Simulation summary

When Ba1 Cr1 Ir5 P2 (#123) is calculated with r2SCAN, the total magnetic moment per atom is 0.0 μB per atom.

We ran HSE06 on Cr1 S2 Tl1 (#166) and found that its total magnetic moment per atom is 0.8 μB per atom. Measurements on Cr1 S2 Tl1 (phase not stated) find a saturation moment per atom of 0.497 μB (powder, 3 K).

When Bi1 I1 Se1 (#156) is calculated with r2SCAN+rVV10, the total magnetic moment per atom is 0.0 μB per atom.

We ran r2SCAN on Na2C2 (I41/acd) and found that its total magnetic moment per atom is 0.0 μB per atom.

We ran r2SCAN on Au3 Mn1 (#194) and found that its total magnetic moment per atom is 0.0 μB per atom.

When Br1 Cl3 Te2 Th2 (#8) is calculated with r2SCAN+rVV10, the total magnetic moment per atom is 0.0 μB per atom.

We ran r2SCAN on Al3 C3 Er1 (#62) (remark: 4f moments left out) and found that its total magnetic moment per atom is 0.0 μB per atom.

When ErMoGa5 (P4/mmm) is calculated with r2SCAN (remark: 4f moments left out), the total magnetic moment per atom is 0.1 μB per atom.

When GaV2Cl7 (R-3) is calculated with r2SCAN+rVV10, the total magnetic moment per atom is 0.0 μB per atom.

When glaserite-type K<sub>3</sub>NaCr<sub>2</sub>O<sub>8</sub> is calculated with r2SCAN, the total magnetic moment per atom is 0.0 μB per atom.

We ran PBE on Cr1 O6 Ru1 Sr2 (#148) and found that its total magnetic moment per atom is 0.0 μB per atom.

We ran PBE on Ca4Bi2Sb (I4/mcm) and found that its total magnetic moment per atom is 0.0 μB per atom.

When Ag4 As2 Rb1 (#194) is calculated with r2SCAN+rVV10, the total magnetic moment per atom is 0.0 μB per atom.

We ran r2SCAN on Ba2 Cd3 K1 Pb3 (#193) and found that its total magnetic moment per atom is 0.0 μB per atom.

When Ba2 Fe1 O6 Os1 (#225) is calculated with r2SCAN+U, the total magnetic moment per atom is 0.0 μB per atom.

We ran r2SCAN+U on As2 Co1 O6 Zr1 (#122) and found that its total magnetic moment per atom is 0.0 μB per atom.